DFT results

## SrIr₂Ga₉ intermetallic [P6/mmm]
r2SCAN results
worst-axis resistivity scaling figure of merit ρ0 × λ: 38.6 ×10⁻¹⁶ Ω m²

## Sc2MgAl [P4/mmm]
r2SCAN results
worst-axis resistivity scaling figure of merit ρ0 × λ: 14.0 ×10⁻¹⁶ Ω m²

## vanadium boride (V₂B) [Fddd]
r2SCAN results
worst-axis resistivity scaling figure of merit ρ0 × λ: 45.0 ×10⁻¹⁶ Ω m²

## CaLaMg₄Ir₂ intermetallic [Amm2]
r2SCAN results
worst-axis resistivity scaling figure of merit ρ0 × λ: 31.6 ×10⁻¹⁶ Ω m²

## yttrium indium nitride (Y₂InN) [R3̄m]
r2SCAN results
worst-axis resistivity scaling figure of merit ρ0 × λ: 28.3 ×10⁻¹⁶ Ω m²

## TiNiPdPt intermetallic [I4̄m2]
r2SCAN results
worst-axis resistivity scaling figure of merit ρ0 × λ: 15.4 ×10⁻¹⁶ Ω m²
spin polarization of the current: 7 %

## copper aluminum sulfide (Cu₂AlS₃) [Cc]
r2SCAN results
worst-axis resistivity scaling figure of merit ρ0 × λ: 33.4 ×10⁻¹⁶ Ω m²

## Y₅ScAg₄ intermetallic [P4/mmm]
r2SCAN results
worst-axis resistivity scaling figure of merit ρ0 × λ: 95.6 ×10⁻¹⁶ Ω m²

## barium zinc germanide (Ba₄Zn₃Ge) [Pmm2]
r2SCAN results
worst-axis resistivity scaling figure of merit ρ0 × λ: 162 ×10⁻¹⁶ Ω m²
spin polarization of the current: 3 %

## Y₂Ir₄Ge₃Si [P4̄m2]
r2SCAN results
worst-axis resistivity scaling figure of merit ρ0 × λ: 44.8 ×10⁻¹⁶ Ω m²

## silver indium chloride (Ag₃InCl₈) [C2/m]
r2SCAN+rVV10 results
worst-axis resistivity scaling figure of merit ρ0 × λ: 575 ×10⁻¹⁶ Ω m²
spin polarization of the current: -26 %

## K₃Hg₂ intermetallic [Immm]
r2SCAN results
worst-axis resistivity scaling figure of merit ρ0 × λ: 43.9 ×10⁻¹⁶ Ω m²

## Nb₄AuC₂S [P6̄m2]
r2SCAN results
worst-axis resistivity scaling figure of merit ρ0 × λ: 30.5 ×10⁻¹⁶ Ω m²

## La₇Co₂Bi₃ intermetallic [Cmmm]
r2SCAN+rVV10 results
worst-axis resistivity scaling figure of merit ρ0 × λ: 48.9 ×10⁻¹⁶ Ω m²
spin polarization of the current: -18 %

## BaY4Al5 [P4/mmm]
r2SCAN results
worst-axis resistivity scaling figure of merit ρ0 × λ: 86.5 ×10⁻¹⁶ Ω m²

## strontium rhodium gallium silicide (SrRh₂GaSi) [P4/nmm]
r2SCAN results
worst-axis resistivity scaling figure of merit ρ0 × λ: 24.5 ×10⁻¹⁶ Ω m²

## YUPt6 [P4/mmm]
r2SCAN results
worst-axis resistivity scaling figure of merit ρ0 × λ: 29.0 ×10⁻¹⁶ Ω m²
spin polarization of the current: -14 %

## scandium cobalt phosphide (Sc₂Co₁₂P₇) [P6̄]
r2SCAN results
worst-axis resistivity scaling figure of merit ρ0 × λ: 77.9 ×10⁻¹⁶ Ω m²
spin polarization of the current: 35 %

## V₃Mo₂Cr₂ intermetallic [C2/m]
r2SCAN results
worst-axis resistivity scaling figure of merit ρ0 × λ: 15.4 ×10⁻¹⁶ Ω m²

## ZrAuGaAl intermetallic [Pmmm]
r2SCAN results
worst-axis resistivity scaling figure of merit ρ0 × λ: 15.8 ×10⁻¹⁶ Ω m²

## Y3Au2Ga3 [Cmcm]
r2SCAN results
worst-axis resistivity scaling figure of merit ρ0 × λ: 47.3 ×10⁻¹⁶ Ω m²

## Nb6PdSn [Cmmm]
r2SCAN results
worst-axis resistivity scaling figure of merit ρ0 × λ: 17.1 ×10⁻¹⁶ Ω m²

## ScHf₅Zn₆ intermetallic [Immm]
r2SCAN results
worst-axis resistivity scaling figure of merit ρ0 × λ: 26.2 ×10⁻¹⁶ Ω m²

## La₂Rh₃PtSn₄ intermetallic [P4̄m2]
r2SCAN results
worst-axis resistivity scaling figure of merit ρ0 × λ: 35.8 ×10⁻¹⁶ Ω m²

## Mg3Ag4Ga4 [C2/m]
r2SCAN results
worst-axis resistivity scaling figure of merit ρ0 × λ: 20.2 ×10⁻¹⁶ Ω m²

## lithium zinc germanide (Li₂ZnGe) [P6₃/mmc]
r2SCAN results
worst-axis resistivity scaling figure of merit ρ0 × λ: 158 ×10⁻¹⁶ Ω m²

## barium silver aluminum germanide (Ba₂Ag₅Al₄Ge) [Amm2]
r2SCAN results
worst-axis resistivity scaling figure of merit ρ0 × λ: 41.6 ×10⁻¹⁶ Ω m²

## yttrium rhodium indium silicide (Y₃Rh₉In₃Si₂) [P6̄2m]
r2SCAN results
worst-axis resistivity scaling figure of merit ρ0 × λ: 35.6 ×10⁻¹⁶ Ω m²

## tantalum tungsten boride (TaW₃B₄) [Pmm2]
r2SCAN results
worst-axis resistivity scaling figure of merit ρ0 × λ: 11.2 ×10⁻¹⁶ Ω m²

## Mg2Au6Ga [P42/mnm]
r2SCAN results
worst-axis resistivity scaling figure of merit ρ0 × λ: 17.8 ×10⁻¹⁶ Ω m²

## CaAgZn₂ intermetallic [Cmcm]
r2SCAN results
worst-axis resistivity scaling figure of merit ρ0 × λ: 17.2 ×10⁻¹⁶ Ω m²

## lithium chromium uranium selenide (Li₂CrUSe₄) [P2/m]
r2SCAN results
worst-axis resistivity scaling figure of merit ρ0 × λ: 266 ×10⁻¹⁶ Ω m²
spin polarization of the current: 100 %